DFT results

La3Y2Pt3 (space group P63/mcm) by r2SCAN -> formation energy -1.0 eV/atom
tetragonal FeMoTa₄(103) (space group P4/mmm) by r2SCAN -> work function Φ 4.7 eV
triclinic O₅Sc₂V (space group P1) by r2SCAN+U (remark: the magnetic order is undecided) -> magnetic moment 0.1 μB/atom
rhombohedral C₂Sn₂Ta₃ (space group R-3m) by r2SCAN -> atomic volume 17 Å³ per atom
ZrTaIr2SnSb (space group P-4m2) by r2SCAN -> ion-clamped dielectric constant (r²SCAN) 15.63
LiSr7Bi3Te3 (space group R3) by r2SCAN+rVV10 -> compression modulus 31 GPa
tetragonal GeLaSc (space group I4/mmm), nonmagnetic calculation by r2SCAN -> calculated VBM–CBM gap 0.0 eV
rhombohedral AsClMg₂ (space group R-3m) by HSE06+D3 -> calculated VBM–CBM gap 2.8 eV
monoclinic Be₂GaN₅Si₂(530) (space group Cc) by r2SCAN (remark: may be polar) -> specific surface energy 2.3 J/m^2
monoclinic Al₁₂Gd₁₂O₃₅ (space group Pm), neutral vacant gadolinium site (Va_{Gd}), in the gadolinium-rich limit by r2SCAN -> E_f 3.4 eV
tetragonal GeTi₂ (space group P4/nmm) by r2SCAN -> shear modulus μ 57 GPa, Young's modulus 150 GPa
orthorhombic S₂SnZn (space group Pnma), neutral vacant sulfur site (Va_{S}), in the sulfur-rich limit by HSE06+D3 -> E_f 3.2 eV
orthorhombic C₂Nb₃ (space group Fddd) by r2SCAN -> shear modulus μ 120 GPa, Young's modulus 307 GPa
rhombohedral N₄Nb₂S₂Sc₃ (space group R-3m) by r2SCAN -> formation energy -1.8 eV/atom
tetragonal Mg₇Sc₂Sn (space group P4/mmm), hydrogen interstitial (Hᵢ) by r2SCAN -> H–host binding energy for a single guest atom 0.91 eV, relaxation volume Ω_rel of an interstitial hydrogen atom -2.0 Å^3, change in total cell magnetisation on addition of one hydrogen atom 0.46 μ_B
Cu18Ni4Te15 (space group P4mm) by r2SCAN -> density ρ 6.86 g/cm3, signed distance to the hull of all other phases (positive above) 100 meV atom⁻¹, crystal binding energy relative to isolated atoms 3.33 eV/atom, electronic DOS g(EF) 0.47 per eV per atom
tetragonal Hg₇Mg₈Ti(114) (space group P4/mmm) by RPBE -> RPBE adsorption energy of H -0.59 eV
hexagonal Pt₃Sn (space group P-6m2) by PBEsol -> calculated VBM–CBM gap 0.0 eV
orthorhombic Na₂O₇Te₂ (space group Imma) by HSE06 -> calculated minimum direct energy gap 2.71 eV, calculated energy gap including spin-orbit interaction 2.70 eV
triclinic O₁₀Sn₄Ti (space group P-1) by r2SCAN -> atomic volume 12 Å³ per atom
Ac3GeS2 (space group Immm), (001) surface by r2SCAN -> work function Φ 1.9 eV
rhombohedral C₈Ga₄Nb₉ (space group R-3m) by r2SCAN -> magnetic moment 0.0 μB/atom
monoclinic Al₂SeTe₂ (space group Pm) by r2SCAN+rVV10 -> magnetic moment 0.0 μB/atom
tetragonal BaCa₃Ge₁₀H₆La₆Mg₆Sc₄ (space group P4mm) by r2SCAN -> compression modulus 58 GPa
trigonal In₃Mg₂N₄Na₂Zr₈ (space group P3m1) by PBEsol -> formation energy -1.0 eV/atom
cubic BaMg₄STe₄ (space group P2₁3) by r2SCAN+rVV10 -> formation energy -1.3 eV/atom
rhombohedral Hf₄N₃Tl₂ (space group R-3m) by r2SCAN -> magnetic moment 0.0 μB/atom
trigonal CFe₁₂N₂ (space group P312) by r2SCAN -> atomic volume 11 Å³ per atom
Cd5In6Al4S20 (space group I-4) by HSE06 -> calculated VBM–CBM gap 3.1 eV
orthorhombic AuPdTa₂W₄ (space group Pmma) by r2SCAN -> formation energy -0.1 eV/atom
tetragonal N₄YZr₄ (space group I4/m) by r2SCAN -> shear modulus μ 126 GPa, Young's modulus 313 GPa
cubic C₁₂N₄Si₁₅ (space group I-43m), neutral vacant nitrogen site (Va_{N}), in the nitrogen-rich limit by r2SCAN -> E_f 4.7 eV